First-principles data

scalar-relativistic ωB97M-V predicts that a neutral He atom interacting with a neutral Ir atom in vacuum (lowest electronic state found, head-on collision, by centre-of-mass energy) (remark: not checked against measurements; lacks spin-orbit coupling, which matters here) has a distance of closest approach (at 1 eV) of 1.571 Å, a distance of closest approach (at 3 eV) of 1.309 Å, a distance of closest approach (at 10 eV) of 1.092 Å, a distance of closest approach (at 30 eV) of 0.888 Å and a distance of closest approach (at 100 eV) of 0.662 Å.
scalar-relativistic CCSD(T) predicts that a neutral Mg atom interacting with a neutral Hf atom in vacuum (lowest electronic state found, head-on collision, by centre-of-mass energy) (remark: not checked against measurements; lacks spin-orbit coupling, which matters here; less sure, as one determinant describes the pair poorly) has a distance of closest approach (at 1 eV) of 2.317 Å.